Simulation summary

HSE06 ΔSCF predicts that an O atom (bonded to 1 Si at 1.58 Å and 1 Hf at 2.00 Å with an angle of 125°; 3.7 Å from the defect's centre; 0.7 Å into the amorphous SiO2 from the interface) at an O vacancy with added 2 F (charge 0; 0.7 Å into the orthorhombic Hf0.5Zr0.5O2 from the interface) in a stack of o-Hf0.5Zr0.5O2(100) on a-SiO2 (remark: atoms' shifts narrowly missed their lab check; one small model of the interface; the alloy is an ordered stand-in) has a ΔEB(O 1s) relative to the same atom in the defect-free system of -0.91 eV. ωB97M-V//r2SCAN+rVV10 gives pyrrole adsorbed on bare monoclinic ZrO2(-111) (molecular adsorption, coverage 0.75 nm⁻²) an Ead (negative values indicate attraction to the surface) of -1.34 eV. DD-PBE0 on HSE06 geometries gives B on a lattice site next to O on a lattice site (BC–OC) in carbon (C) (space group Fd-3m, cubic) (charge 0, spin 1/2, about Cs symmetry, nucleus: C with 4 C at 1.53 to 1.55 Å, 2.32 Å from the atom with the most spin, mean of 2 alike) a carbon-13 contact hyperfine coupling of 40.9 MHz, an axial component b of the carbon-13 hyperfine tensor (A∥ = a + 2b) of 4.57 MHz and a net spin within the atom's Voronoi cell of 0.039 electrons. r2SCAN+rVV10 predicts that the reaction Cu(acnac)* + Cl* → Cu vacancy + CuCl(acnac)(g) (acnac = 4-iminopent-2-en-2-olate) at a top Cu atom (originally bonded to 4 Cl) on CuCl2(001) (1.67 nm² cell) (remark: not checked against measurements; a lower magnetic state may exist) has a desorption energy of the volatile etch product of 2.03 eV.